At the r2SCAN level, MgAgIn₂ intermetallic in P4/mmm shows an energy of formation of -0.07 eV per atom.

According to r2SCAN, LaCdTl intermetallic in P6₃/mmc has an energy of formation of -0.47 eV per atom.

At the HSE06 level, Tl2Cd2TeO6 in C2/m shows an energy of formation of -0.96 eV per atom.

At the r2SCAN level, palladium tin antimonide (Pd₄SnSb₃) in Imm2 shows an energy of formation of -0.45 eV per atom.

According to r2SCAN, scandium osmium telluride (Sc₆OsTe₂) in P6̄2m has an energy of formation of -0.78 eV per atom.

At the r2SCAN level, Th3In2C in P4132 shows an energy of formation of -0.36 eV per atom.

According to vdW-DF-cx, BiTe₂Se₆ in C2/m has an energy of formation of -0.07 eV per atom.

According to r2SCAN, nickel gallium sulfide (Ni₂GaS₃) in Cc has an energy of formation of -0.57 eV per atom.

At the r2SCAN level, TmCo₂Ga₃ intermetallic in P6/mmm shows an energy of formation of -0.41 eV per atom.

At the r2SCAN level, scandium ruthenium boride (ScRu₂B₃) in Cmcm shows an energy of formation of -0.67 eV per atom.

According to optB86b-vdW, SrCu2 in P6/mmm has an energy of formation of -0.10 eV per atom.

According to HSE06, Sc₂SiTe in I4₁/amd has an energy of formation of -1.01 eV per atom.

At the r2SCAN level, YScO₄ in Cm shows an energy of formation of -3.15 eV per atom.

According to r2SCAN, chalcopyrite zinc tin arsenide has an energy of formation of -0.26 eV per atom. As measured, it has a formation enthalpy of -58.6 kJ/mol.

At the HSE06+D3 level, SnClF in Pnma shows an energy of formation of -1.74 eV per atom.

At the r2SCAN+rVV10 level, strontium zirconium telluride (SrZr₄Te₈) in C2/m shows an energy of formation of -1.18 eV per atom.